Compound; Space group; Case; Theory; Remark; Enthalpy of formation [eV per atom]
SbAsSSeI2; Pm; 1/1 superlattice; PBE+D3(BJ); -; -0.4
MnFeCo2Pt2Ni2; Pmmm; 2/2 superlattice; PBE; -; -0.2
Ba2Sb; I4/mmm; -; WC; doubtful: it includes the strain energy of another functional's geometry; -0.9
PtNiGe2; Pmn21; -; r2SCAN+rVV10; doubtful: it includes the strain energy of another functional's geometry; -0.4